Calculated properties

Calculations on a neutral aluminum monovacancy (site 6 of 8) in Al8Rh2Ir in P1 (33-atom cell, from the pure elements) with r2SCAN meta-GGA yield an E_form of 1.35 eV.
With rev-vdW-DF2, we obtain for a neutral selenium antisite on the tellurium site (site 3 of 6) in Bi4Sb2Se3Te6 in P3m1 (60-atom cell, from the pure elements) (remark: doubtful: it includes the strain energy of another functional's geometry) an E_form of -0.10 eV.
Calculations on a neutral lanthanum monovacancy (site 2 of 5) in AlYLa14 in P4/mmm (32-atom cell, from the pure elements) with SevenNet-l3i5 (machine-learned potential) yield an E_form of 0.50 eV.
With r2SCAN+rVV10, we obtain for a neutral yttrium monovacancy (next to 1 Ag, 12 Ni and 3 Y) in AgNi8Y3 in Cm (36-atom cell, from the pure elements) an E_form of 2.42 eV.
Calculations on a neutral cadmium monovacancy (site 1 of 3) in ordered Mg0.4Cd0.6Se0.4Te0.6 in Imm2 (30-atom cell, from the pure elements) with r2SCAN+D3(BJ) (remark: doubtful: it includes the strain energy of another functional's geometry) yield an E_form of 3.54 eV.
With r2SCAN meta-GGA, we obtain for a neutral arsenic monovacancy in Ni2AgAsO6 in R3 (40-atom cell, from the pure elements) an E_form of 7.49 eV.
Calculations on neutral neon at an interstitial site in BiLa4As2 in P21/m (28-atom cell, from the pure elements) with SevenNet-l3i5 (machine-learned potential) yield an E_form of 0.75 eV.
Calculations on a neutral magnesium antisite on the hafnium site (site 1 of 2) in Hf4MgS8 in C2/m (26-atom cell, from the pure elements) with DFT (PBEsol) yield an E_form of 1.11 eV.
Calculations on neutral helium at an interstitial site in MnLiCs2H6 in P-3 (30-atom cell, from the pure elements) with PET-OMat-S (machine-learned potential) yield an E_form of 7.55 eV.
With SOGGA, we obtain for a neutral aluminum antisite on the gallium site (site 1 of 2) in Al2Ga3InP6 in C222 (24-atom cell, from the pure elements) (remark: doubtful: it includes the strain energy of another functional's geometry) an E_form of -0.25 eV.
With DFT-LDA, we obtain for a neutral sulfur monovacancy (site 1 of 2) in ordered SnS0.5Se1.5 in P3m1 (36-atom cell, from the pure elements) (remark: doubtful: it includes the strain energy of another functional's geometry) an E_form of 1.60 eV.
Calculations on a neutral aluminum monovacancy in AlMg4Ca5 in P4/mmm (40-atom cell, from the pure elements) with r2SCAN meta-GGA yield an E_form of 0.72 eV.
With r2SCAN meta-GGA, we obtain for a neutral barium monovacancy in AgBaSi in Immm (24-atom cell, from the pure elements) an E_form of 3.16 eV.
Calculations on a neutral iridium self-interstitial in IrSr5Ba4 in I4/mmm (30-atom cell, from the pure elements) with r2SCAN+SOC yield an E_form of -0.26 eV.
With HSE06 hybrid DFT, we obtain for a neutral Si vacancy (site 2 of 5) in SnSi5N8 in Pm (28-atom cell, from the pure elements) an E_form of 7.89 eV.
With DFT-LDA, we obtain for a neutral yttrium monovacancy in BiYMg2O6 in R3 (40-atom cell, from the pure elements) (remark: doubtful: it includes the strain energy of another functional's geometry) an E_form of 14.57 eV.